Simulation summary

DD-PBE0 on HSE06 geometries gives a lithium–vacancy defect pair (LiAl–VN) in w-aluminum nitride (charge 0, spin 1/2, about Cs symmetry, nucleus: Al with 4 N at 1.88 to 1.91 Å, 3.0 Å from the atom with the most spin, mean of 2 alike) a ²⁷Al quadrupolar coupling constant of -2.51 MHz and an integrated spin magnetization in the atom's Voronoi volume of 0.003 electrons. HISS predicts that C_O+H near the a-SiO2/a-InGaZnO4 interface (model 2) (1.9 Å into the amorphous InGaZnO4 from interface 1) (remark: one site in one model; one charge is only metastable; the glass itself may hold the carrier; its depth differs with its charge; the same calculation in HSE06 missed its lab check) has a +1/0 trap level above the valence band edge of amorphous InGaZnO4 of 3.62 eV. RPBE ΔSCF on r2SCAN+rVV10 geometries predicts that a surface W atom (bonded to 10 W, and to N of the adsorbate; level with the adsorbate-free surface's top heavy atom; one of 3 alike) beside the adsorbed product of the step NMe2* → NMe* + CH3* (earlier: NMe2 is adsorbed alone) on bare W(110) (coverage 0.88 per nm²) (remark: its lab check passed, but had no case like this; the product may have lower forms) has a BE(W 4f7/2) relative to the Fermi edge with single-line experimental calibration of 31.33 eV and a W 4f7/2 core-level shift with respect to the substrate line of -0.06 eV. r2SCAN+rVV10 predicts that the etch step (*O)3Si(OH) + HF(g) + H2O(g) → (*O)2SiF(OH) + *OH + H2O(g) (HF breaking the Si-O back bond, with H2O as the proton's relay) on a-SiO2 slab carrying 1.4 free OH per nm² of surface (at the Si that starts bonded to O at 1.62, O at 1.64, O at 1.64 and O at 1.66 Å, whose 1.66 Å bond breaks, 1.45 nm² cell) (remark: one patch of a glass that a learned potential made; one site of one small amorphous model; the surface is metastable, as it has a lower form) has a vacuum-aligned HOMO level of the starting slab of -8.00 eV, a lowest unoccupied level of the slab relative to the vacuum level before reaction of -2.22 eV, a top of the slab's occupied states relative to vacuum at the end of the step, with any evolved gas removed of -7.67 eV and an E_LUMO − E_vac of the slab (after the step, any gaseous product desorbed) of -1.67 eV. r2SCAN gives a Ga atom (bonded to 5 O; 1.98 Å from the defect) at an O vacancy (charge +2; the missing O was bonded to 2 In and 1 Ga; nearest metals Ga at 2.0 Å, In at 2.2 Å, In at 2.6 Å, In at 3.0 Å and Ga at 3.4 Å) in amorphous ternary oxide containing indium and gallium in a mole ratio of 2 to 1 (remark: such values missed their lab check; a learned potential made the glass) a ⁷¹Ga quadrupolar coupling constant C_Q of -21.5 MHz and an asymmetry parameter of the nuclear quadrupole interaction of 0.50. r2SCAN predicts that a germanium–hydrogen defect pair (Ge_Si–H_i) in 4H-silicon carbide in P6_3mc, no. 186 (on the quasi-cubic site of Si, net spin 0 μB at charge +1 and 1 μB at charge 0, in a metastable form at charge +1) (remark: a lower electronic state was found; one charge is never the lowest (negative U); one vibration describes it poorly; from an extrapolated curve; such values missed their lab check) has a S (q = 0, from the q = +1 geometry) of 24. RPBE on r2SCAN+rVV10 geometries gives a shorted FeCAP made of (111)-oriented Pca21 ZrO2 and Ru(0001) electrodes (6 cation planes thick, hcp Ru strained to fit the film, abrupt single-domain model, polarization counted from cubic fluorite, with 1/2 N added for each outermost cation at its top interface, polarized toward the top interface) (remark: not checked against measurements) a Φ_n(top interface) − Φ_n(stoichiometric top interface) of 0.17 eV. r2SCAN ΔSCF on r2SCAN+rVV10 geometries gives a surface O atom (bonded to 3 Al, and to Si of the adsorbate; 2.7 Å below the adsorbate-free surface's top heavy atom; one of 3 alike) beside the adsorbed product of the step O-H* + SiH3(NiPr2) → O-SiH3* + HNiPr2 on chlorinated α-Al2O3(0001) surface holding 5.1 bridging OH and 5.1 terminal Cl per nm² (coverage 0.73 per nm²) (remark: its lab check passed, but had no case like this; the product may have lower forms) an O 1s binding energy (referenced to the vacuum level of the adsorbate-free surface, calibrated to one measured line) of 538.72 eV, an O 1s core-level shift with respect to the substrate line of 0.59 eV, an O 1s initial-state shift vs. the substrate line of 0.69 eV and an O 1s final-state shift vs. the substrate line of -0.10 eV. r2SCAN molecular dynamics predicts that a recoiling O atom in Si2N2O (sinoite structure, axes c < b < a, bonded to 2 Si, 200-atom cell at 0 K, kicked about 3° off [010], 74° from pointing at a bonded neighbour, on a line that passes 1.6 Å from the Si atom 0.4 Å ahead, one trajectory after a recoil of 18.8 eV) has a time of maximum potential energy of 38.1 fs, a recoil atom displacement at peak potential energy of 3.58 Å, a N–N distance of closest approach in the simulation cell of 2.55 Å, a shortest N-O interatomic distance in the supercell during the trajectory of 2.05 Å, a shortest N-Si interatomic distance in the supercell during the trajectory of 1.61 Å and an O–O distance of closest approach in the simulation cell of 1.29 Å. HSE06 predicts that a tantalum–hydrogen defect pair (Ta_Hf–H_i) in baddeleyite-type hafnium oxide (in its lowest form at each charge) (remark: the supercell may bias an open shell's anisotropy; not checked against measurements) has a lowest principal value of the force dipole tensor at defect charge q = -1, Fermi level at the top of the valence band (positive when it dilates the crystal) of -5.1 eV, an intermediate principal component of the defect elastic dipole in charge state -1, Fermi energy at the valence-band maximum, positive for a defect that expands the host of 1.9 eV and a largest principal value of the elastic dipole tensor in charge state -1 with the Fermi level at the VBM (positive for lattice expansion) of 5.5 eV. PBEsol on HSE06 geometries predicts that a lanthanum–tantalum defect pair (LaHf–TaHf) in ordered Hf0.5Zr0.5O2 in Pc, no. 7 (polar orthorhombic phase, Hf and Zr in alternate (001) planes, charge +1, spin 1/2, about C1 symmetry, nucleus: La with 8 O at 2.29 to 2.96 Å, part of the defect, 2.32 Å from the atom with the most spin) (remark: a lower, rearranged state exists) has an integrated spin magnetization in the atom's Voronoi volume of 0.035 electrons. dielectric-dependent r2SCAN hybrid on r2SCAN geometries gives Se_As at the Ga core of the 90° Shockley partial dislocation in gallium arsenide (GaAs) in F-43m, no. 216 (Burgers vector 1/6⟨112⟩, line along ⟨110⟩, glide plane (111), core structure: glide set, with the double-period reconstruction, one defect per 16.0 Å of line) (remark: the same calculation in r2SCAN missed its lab check in Si; includes the potential of a charged line, which depends on the cell) a dislocation binding energy of the defect with charge +1, positive if attractive of 0.57 eV. r2SCAN on r2SCAN+rVV10 geometries predicts that a surface O atom (bonded to W of the adsorbate; accepting an H bond from O; 1.2 Å below the adsorbate-free surface's top heavy atom) beside the adsorbed product of the step O-H* + O-W(NtBu)2(NMe2)* → (O)2W(NtBu)2* + HNMe2 (earlier: W(NtBu)2(NMe2)2 binds at O-H and loses NMe2 as HNMe2) on amorphous InGaZnO4 surface at a coverage of 6.9 OH per nm² (coverage 0.86 per nm²) (remark: one small patch, and a learned potential made the glass; the surface is metastable, as it has a lower form; the product may have lower forms) has a Bader atomic charge q(O) in the electronic ground state of -1.04 e and a q_Bader(O) with the core hole (hole charge included) of -0.66 e. PBEsol predicts that wurtzite Al0.67Sc0.33N with Hf on 8.33% of the cation sites and C on 8.33% of the anion sites (stress-free, one quasi-random Al28Sc16Hf4C4N44 cell, uniform polarization reversal through the layered hexagonal structure) (remark: not checked against measurements) has a polarization switching barrier of 40.3 meV per formula unit, a reaction energy of polarization switching, E_final − E_initial, without dopant rearrangement of 13.5 meV per formula unit and a P_s = ΔP/2 along the c axis of 87.2 μC/cm2. r2SCAN ΔSCF on r2SCAN+rVV10 geometries predicts that an N atom (in NH2; bonded to 2 H, and to 2 Cu of the surface) of the adsorbed product of the step NH3 → NH2* + H* (NH3 dissociates at a bond to H) on bare Cu(100) (coverage 0.99 per nm²) (remark: not checked against measurements; the product may have lower forms) has an E_B(N 1s) + Φ(adsorbate-free surface) − E_B(N 1s of N bonded to 3 H in gas-phase NH3) of -3.38 eV, an initial-state N 1s binding energy shift (vs. N bound to 3 H in gaseous NH3, work function of the adsorbate-free surface added) of 0.99 eV and a final-state (FS) term of the N 1s CLS (ref. N bound to 3 H in NH3 gas, adsorbate-free surface WF added) of -4.37 eV. PBEsol gives P diffusion along the coincident-site Cu(111)/TaN(0001) heterointerface (Ta-terminated, WC-type TaN) (matched at 4:3 surface cells, rotated by 30°, TaN strained by -0.6% and -0.6%) (remark: the same calculation in r2SCAN missed its lab check; an idealized interface) a diffusion activation energy along [-101], including any defect formation of 0.95 eV and a diffusion activation energy along [1-21], including any defect formation of 0.95 eV. B3LYP-D4/C-PCM with no outer waters predicts that the aqueous [Ru(C3H3O4)(H2O)4]⁺ ion (octahedral, singlet, ligand bound by 2 carboxyl O, protonated at carboxyl O; ligand, in any protonation state: malonate) has a highest vibrational wavenumber in the harmonic approximation of 3804 1/cm. HSE06 on r2SCAN geometries predicts that an In atom (bonded to 5 O at 2.04 to 2.22 Å) in amorphous ternary oxide containing indium and zinc in a mole ratio of 2 to 1 (defect-free, quenched sample 7) (remark: such values missed their lab check, which had only other elements; a learned potential made the glass) has a C_Q (e²qQ/h) of ¹¹⁵In of 187 MHz. HSE06 predicts that Sc on Mg's site next to Ti on Mg's site in MgO in Fm-3m (charge +1, spin 1, about C2v symmetry, nucleus: O with 4 Mg at 2.07 to 2.16 Å, 1 Sc at 2.11 Å and 1 Ti at 2.15 Å, 2.15 Å from the atom with the most spin, mean of 2 alike) has a p-projected spin magnetization within the atom's PAW sphere of 0.006 electrons. LC-ωPBE-D3(BJ)/SMD//B3LYP-D4 gives the aqueous NbO(OH)2-ONbO(OH)2 + HF2⁻ reaction (Nb–O cleavage, Nb2O5 cluster model) (3 further explicit waters, etchant at 1 mol/L, a path on which the metal first binds the new group) (remark: this method missed its lab check; in ωB97M-V/SMD it lies below a neighboring minimum, so is no barrier from that side; includes the metal's uptake of water; the metal may hold too few waters; forms with a further bridge, which can be much lower, were left out) a Gibbs free energy difference ΔG at 25 °C of transition state 1 (Nb-F formation accompanied by H transfer) with respect to the sum of the isolated reactants of -19.2 kJ/mol. ωB97X-D3(BJ) predicts that the Sn(CH3)3I + HI → Sn(CH3)2I2 + CH4 protolysis transition state in the gas phase (singlet path) has a bond-breaking Sn···C distance of 2.28 Å, a Mayer bond index of the breaking Sn···C bond of 0.72, a bond-breaking H···I distance of 1.91 Å, a Mayer bond index of the breaking H···I bond of 0.53, a d(Sn–I) of the forming bond of 3.27 Å and a Mayer bond order of the forming Sn-I bond of 0.30. PBE0-D3(BJ)/SMD//B3LYP-D4 gives Si cluster model Si(SiH3)3-H undergoing Si-H oxidation by H2O2 in water (2 further explicit waters, etchant at 1 mol/L, multistep oxidation) (remark: this method missed its lab check) a maximum Gibbs energy rise from the reactants or any minimum to a later transition state at 25 °C of 130.5 kJ/mol and a log10(k_Eyring/s⁻¹) per bond at 25 °C with 1 mol/L etchant of -10.1. r2SCAN predicts that an O atom (bonded to 2 Al at 1.81 to 1.84 Å and 1 Mo at 2.16 Å; 2.7 Å from the defect's centre; 1.9 Å into the amorphous Al2O3 from the electrode's outer plane) at interstitial O (1.1 Å outside the electrode's outer plane) in a stack of Mo(110)–amorphous Al2O3–Mo(110) junction with O added at an areal density of 6.2 nm⁻² (remark: one small model of the interface; the stack has a lower, rebuilt form) has a net atomic charge of O from Bader analysis of the ground state of -1.55 e and an increase in electron population on the core-hole atom from states within about 1 eV of the Fermi energy of -0.01. r2SCAN predicts that an O atom (bonded to 3 In and 1 Zn; 3.80 Å from the defect) at interstitial H (charge -1; as a hydroxyl; nearest metals Ga at 2.4 Å, Ga at 2.5 Å, In at 2.6 Å, In at 2.7 Å and Zn at 3.2 Å) in amorphous In-Ga-Zn oxide (In:Ga:Zn = 3:1:2) (remark: such values missed their lab check; a learned potential made the glass; it may ionize in a larger cell; metals trap two of the electrons, and in HSE06 such forms are almost never as stable as charge +1) has a nuclear quadrupole coupling constant C_Q of ¹⁷O of -2.12 MHz and an asymmetry parameter of the nuclear quadrupole interaction of 0.65. PW6B95-D3(BJ)//ωB97X-D3(BJ) predicts that the gas-phase ligand exchange Ir(acac)(CO)2 + GeH4 → IrH(CO)2 + GeH3OC(CH3)(CHC(CH3)(O)) (acac: acetylacetonate) (remark: not checked against measurements) has a H(products) − H(reactants) at 298 K of 199.8 kJ/mol. binary-encounter-Bethe (BEB) theory on G0W0 levels//ωB97X-D3(BJ) predicts that gaseous Sn(NH2)3 (name: triamidotin) (remark: not checked against measurements) has an incident electron energy at maximum ionization cross section of 69 eV. r2SCAN+rVV10 gives one H atom on free-standing monolayer h-BN with a four-atom hole (one B and its three neighbours) (remark: r2SCAN+rVV10 missed the one such barrier measured; bonds of the sheet break open) a transition-state energy for permeation relative to the free atom of -1.59 eV, a transition-state energy for passing through the sheet, relative to ½ H2 of 0.74 eV and a penetration TS energy referenced to an adatom on the defect-free sheet of -1.52 eV. harmonic transition-state theory on rev-vdW-DF2 gives the reaction Hf(NH)I3* → Hf(NH)I2* + I* on Hf/N-terminated HfN(100) (remark: this method missed its lab check on barriers) a lg(k_fwd/s⁻¹) at 200 °C of 5.9, a lg(k_fwd/s⁻¹) at 300 °C of 7.1, a lg(k_fwd/s⁻¹) at 400 °C of 7.9 and a log10 of the site-normalized backward rate constant in s⁻¹ at unit coverages, 300 °C of 11.3. r2SCAN on r2SCAN+rVV10 geometries gives a surface Ga atom (bonded to 4 O, and to Cl of the adsorbate; 0.3 Å below the adsorbate-free surface's top heavy atom) beside reacted HfCl4 (split into Cl3Hf (on Ga and O) and Cl (on Ga)) on clean β-Ga2O3(010) surface (coverage 0.73 per nm²) (remark: the surface is metastable, as it has a lower form; other products may be lower) a Bader atomic charge q(Ga) in the electronic ground state of 1.89 e and a q_Bader(Ga) with the core hole (hole charge included) of 2.25 e. RPBE//rev-vdW-DF2 gives MoO2Br2(ads) on Mo3Si(110) (Si-term., 3.7 N(CH3)2/nm² preadsorbed) (1.35 nm² cell) (remark: the same calculation in rev-vdW-DF2 missed its lab check on clean surfaces; the layer rearranges into a higher form than its reference, and a lower one may exist; the search may have missed a lower arrangement of the layer) an adsorption energy (negative values indicate binding) of 0.59 eV. rev-vdW-DF2 gives SiH3CH3 adsorbed on Si-terminated C54-TiSi2(111) precovered with 10.3 Cl per nm² (1.36 nm² cell) (remark: this method missed its lab check on clean surfaces; the surface itself rearranges; the layer rearranges into a lower form than its reference; may include a further rebuilding of the surface; it binds differently on the clean surface) an adsorption energy relative to that on the clean surface (positive = destabilized) of 0.17 eV. DLPNO-CCSD(T)/CBS//B3LYP-D4 plus ωB97M-V/SMD solvation predicts that the aqueous-phase attack of the HF2⁻ ion that cleaves the Si–N bond of Si(NH2)3-NH2 (a cluster representing silicon nitride) (no further explicit waters, etchant at 1 mol/L, an alternative to the lowest path found, associative path) (remark: this method missed its lab check; with so few waters the barrier may be far off; ωB97M-V's Si-N barriers are far below those from measured etch rates) has a maximum Gibbs energy rise from the reactants or any minimum to a later transition state at 25 °C of 74.1 kJ/mol.